Simulation summary

With r2SCAN+rVV10 with HSE06 band edges, we obtain for Ga₂AsP(100) (P-4m2) [zincblende (110)] on a Ge(100) (Fd-3m) substrate, lattice match 3 a valence offset (film less substrate) of -0.839 eV and a conduction offset (film less substrate) of 0.250 eV.
Calculations on Pd(111) on SiO2(101) (α-cristobalite structure) with r2SCAN+rVV10 yield a spacing of 2.29 Å.
Calculations on GeTe(110) (Fm-3m) on a ZrO₂(100) (P4₂/nmc) substrate, lattice match 2 with r2SCAN+rVV10 with HSE06 band edges yield a valence offset (film less substrate) of 4.06 eV and a conduction offset (film less substrate) of -1.35 eV.
Calculations on the Al₀.₈₇₅Ga₀.₁₂₅As₀.₉₃₇₅Sb₀.₀₆₂₅/GaAs heterojunction, (001) orientation, at the in-plane lattice constant of Al₀.₃₁₂₅Ga₀.₆₈₇₅As with HSE06 + spin-orbit coupling yield an electron barrier from the first layer into the second of -0.139 eV, a hole barrier from the first layer into the second of -0.354 eV, a theoretical first layer's gap of 1.79 eV and a theoretical second layer's gap of 1.29 eV.
With r2SCAN+rVV10, we obtain for TaB₂(0001) (P6/mmm) grown on La₄Ti₃O₁₂(0001) (R-3) a shortest distance across of 2.20 Å and an interface dipole of 2.85 eV.
Calculations on monolayer SnSe2 on Au(111) with r2SCAN+rVV10 yield a unrelaxed work of separation of 0.725 J/m², a spacing of 2.55 Å, a work function of the contact of 5.28 eV and a change of vacuum level on adding the sheet of -0.218 eV.
Calculations on AuI(001) (P4₂/ncm) on an YVO₄(110) (I4₁/amd) substrate with r2SCAN+rVV10 with HSE06 band edges yield a valence offset (film less substrate) of 3.59 eV and a conduction offset (film less substrate) of 1.24 eV.
Calculations on TaN(11-20) (P-6m2) grown on MgCu₂(111) (Fd-3m) with r2SCAN+rVV10 yield a work of separation of 3.12 J/m², a shortest distance across of 2.00 Å and a contact potential of 0.115 eV.